First-principles data

Calculations on an In atom (neighbours O at 2.09, 2.13, 2.17 and 2.20 Å; nearest metal In at 3.14 Å; 2.19 Å from the defect) with the most spin in its sphere at an O vacancy (charge +1; the missing O was bonded to 2 In, 1 Ga and 1 Zn; nearest metals In at 2.1 Å, In at 2.2 Å, Ga at 2.4 Å, Zn at 2.5 Å and In at 3.2 Å) in InGaZnO₄ in the amorphous state with r2SCAN (remark: a learned potential made the glass; this form is never the stable one in HSE06) yield a net s spin on the atom (in its PAW sphere) of 0.081 electrons, a net p spin on the atom (in its PAW sphere) of 0.047 electrons and a net d spin on the atom (in its PAW sphere) of 0.009 electrons.